DFT results

HSE06 defect energies with PBEsol corrections run on crystal of Cu2O grown at anion share 1 and a temperature of 1100 °C, with lithium doping of 10^18.5 per cm³ finished: acceptor ionization energy = 0.145 eV
HSE (33% exact exchange) run on AlN–GaN alloy (4% GaN) doped with Mg to 10^16.1 cm⁻³, grown at 1100 °C, anion share 1 and a hydrogen partial pressure of 10^0 bar, with a post-growth anneal at 600 °C (remark: hydrogen from H2 or its compound with the anion, whichever gives it the lower chemical potential) finished: acceptor ionization energy = 0.891 eV
VASP (PBEsol) run on AlAs–AlSb alloy (40% AlSb) doped with Si to 10^19.1 cm⁻³, grown at 520 °C, anion share 0.5 and a hydrogen partial pressure of 10^−3 bar, with a post-growth anneal at 350 °C finished: acceptor ionization energy = 0.0809 eV, dopant supersaturation = 0.317 eV
HSE (33% exact exchange) with charged-cell correction run on GaP with 37% GaAs, doped with 10^19.15 cm⁻³ Be, grown at 950 °C with anion share 0.4 finished: acceptor ionization energy = 0.0323 eV
VASP (PBEsol) run on GeO2, doped with 10^16.3 cm⁻³ Ga and 10^16 cm⁻³ Bi, grown at 600 °C with anion share 1 finished: acceptor ionization energy = 0.112 eV
VASP (PBEsol with hybrid band edges) run on GaN with 32% AlN, doped with 10^15.5 cm⁻³ Zn, grown at 800 °C with anion share 1 and 10^0 bar of hydrogen, annealed at 800 °C (remark: hydrogen from H2 or its compound with the anion, whichever gives it the lower chemical potential) finished: acceptor ionization energy = 1.02 eV
Our DFT code (r2SCAN) run on CuInSe2 doped to 10^19 cm⁻³ with zinc and prepared at a growth temperature of 950 °C, a copper share of 1 and an anion share of 0.85 finished: acceptor ionization energy = 0.0386 eV, log10 of the solubility limit in cm⁻³ = 21.44, dopant supersaturation = -0.637 eV
HSE06 with PBEsol spin-orbit shift run on MoTe2, doped with 10^19.5 cm⁻³ Nb, grown at 650 °C with anion share 0.3 finished: acceptor ionization energy = 0.108 eV
HSE (33% exact exchange) run on SnSe, doped with 10^19.5 cm⁻³ Na, grown at 500 °C with anion share 1 finished: acceptor ionization energy = 0.00300 eV
HSE (25% exact exchange in Si, 33% in Ge) run on Si grown at 1100 °C and doped with Ga to 10^19.8 cm⁻³ finished: acceptor ionization energy = 0.0513 eV
Our DFT code (r2SCAN) run on CuInSe2 with 30% CuGaSe2, doped with 10^19 cm⁻³ Li, grown at 650 °C with anion share 1 and copper share 0.75 finished: acceptor ionization energy = 0.0393 eV
HSE (33% exact exchange) run on CuGaSe2 doped to 10^18 cm⁻³ with sodium and prepared at a growth temperature of 575 °C, a copper share of 1 and an anion share of 1 finished: acceptor ionization energy = 0.0408 eV
HSE06 with charged-cell correction run on WS2 with 12% WSe2, doped with 10^20.6 cm⁻³ Nb, grown at 1000 °C with anion share 0.75 finished: acceptor ionization energy = 0.173 eV
HSE (33% exact exchange) with PBEsol spin-orbit and vibrational edge shifts run on CuI grown at 100 °C and anion share 0.85 with Li and Cd doping concentrations of 10^15.1 and 10^15 cm⁻³ finished: acceptor ionization energy = 0.150 eV
VASP (PBEsol with hybrid band edges) run on crystal of CuScO2 with calcium doping of 10^20.5 per cm³, thermally annealed at 450 °C following 450 °C growth at anion share 1 and copper share 0.5 under hydrogen at 10^−0.5 bar (remark: hydrogen from H2 or its compound with the anion, whichever gives it the lower chemical potential) finished: acceptor ionization energy = 0.256 eV
HSE06 with charged-cell correction run on 4H-SiC with beryllium doping of 10^18 cm⁻³ for a growth temperature of 1925 °C and an anion share of 1 finished: acceptor ionization energy = 0.377 eV
HSE (33% exact exchange) run on SnS, doped with 10^18.41 cm⁻³ Na, grown at 300 °C with anion share 1 finished: acceptor ionization energy = 0.00140 eV
HSE (25% exact exchange, 33% in cubic BN) with charged-cell correction run on diamond (C) synthesized at 1700 °C with boron doping at a level of 10^19.3 cm⁻³ finished: acceptor ionization energy = 0.318 eV
VASP (PBEsol with hybrid band edges) run on lithium-doped ZnO with a dopant concentration of 10^19.5 cm⁻³, annealed at 1100 °C after growth at 1300 °C, an anion share of 1 and a hydrogen partial pressure of 10^0 bar (remark: hydrogen from H2 or its compound with the anion, whichever gives it the lower chemical potential) finished: acceptor ionization energy = 0.400 eV
HSE06 with charged-cell correction run on crystal of WS2 grown at anion share 0.4 and a temperature of 900 °C, with niobium doping of 10^20.27 per cm³ finished: acceptor ionization energy = 0.177 eV
HSE (33% exact exchange) with charged-cell correction run on GaAs–GaP alloy (50% GaP) doped with Be to 10^18.55 cm⁻³, grown at 800 °C, anion share 0.57 and a hydrogen partial pressure of 10^−1 bar, with a post-growth anneal at 550 °C finished: acceptor ionization energy = 0.0298 eV
VASP (PBEsol with hybrid band edges) run on ZnSe–ZnTe mixed crystal with 15% ZnTe and Li impurities at a density of 10^18.2 cm⁻³ (growth conditions: 1000 °C, anion share 1) finished: acceptor ionization energy = 0.0764 eV
HSE (33% exact exchange) run on GaN with 20% AlN, doped with 10^15.8 cm⁻³ Mg, grown at 1250 °C with anion share 0.9 finished: acceptor ionization energy = 0.551 eV
HSE (33% exact exchange) with charged-cell correction run on crystal of GaAs grown at anion share 0.41 and a temperature of 950 °C, with beryllium doping of 10^19.21 per cm³ finished: acceptor ionization energy = 0.0205 eV